r²SCAN predicts that CaRhPdGe2 [I-4m2] has a ΔE_f of -0.8 eV atom⁻¹.
r²SCAN+D3(BJ) gives C10H8BrN3O2 [P21/m] (-1% biaxial strain in the (001) plane) a computed bandgap of 2.5 eV.
MACE-MPA-0 (machine-learned potential) predicts that HgCuO [No. 11] has a ΔE_f of -0.4 eV atom⁻¹.
r²SCAN gives PbGe9 [No. 119] a lattice parameter a of 4.097 Å, a lattice parameter c of 29.17 Å, a crystal density of 5.841 g cm⁻³, an average nearest-neighbour interatomic distance of 2.496 Å, a minimum first-shell distance around Pb of 2.666 Å and a largest Pb–ligand distance in the first coordination shell of 2.666 Å.
GGA-PBEsol gives FeRhCo2 [P4/mmm] a magnetization M of 1.5 μ_B/atom.
rev-vdW-DF2 predicts that Cu2CoSn [No. 216] has an electronic DOS in a window of about ±0.2 eV centered on the Fermi energy of 0.679 states/eV per atom and an average band velocity magnitude at E_F of 4.761 10⁵ m/s.
GGA-PBEsol predicts that MnFe8Pt2Pd [Amm2] (remark: not the ground state) has a ΔE_f of 0.0 eV atom⁻¹.
GGA-PBEsol gives CuGeF6 [P-31c] a ΔE_f of -2.0 eV atom⁻¹.
GGA-PBEsol predicts that Rh3Cu7 [No. 8] has a cell volume per atom of 12 A^3/atom.
LDA predicts that CrVMoN3 [No. 156] (using the CrVZrN3 cell parameters) (remark: doubtful) has an electronic DOS in a window of about ±0.2 eV centered on the Fermi energy of 0.672 states/eV per atom, a spin polarization around the Fermi energy of -22.00 % and a highest spin moment of any atom of 1.813 Bohr magnetons.
MACE-MPA-0 (machine-learned potential) gives CdZrO3 (cadmium zirconate) [No. 148] a single-crystal elastic constant C44 of 27.16 GPa, a ν_VRH of 0.368, a speed of sound (longitudinal, polycrystalline) of 5.541 km s⁻¹, a transverse elastic wave velocity in the polycrystal of 2.534 km s⁻¹ and a θ_D from the mean sound velocity of 353.8 K.
SevenNet-l3i5 (machine-learned potential) gives Ni5CdP [P4/mmm] a shear modulus (VRH average) of 50.53 GPa, a Hill-averaged Young's modulus of 137.4 GPa, a single-crystal elastic constant C11 of 217.2 GPa, a single-crystal elastic constant C12 of 143.2 GPa, a single-crystal elastic constant C13 of 128.3 GPa and a single-crystal elastic constant C33 of 232.7 GPa.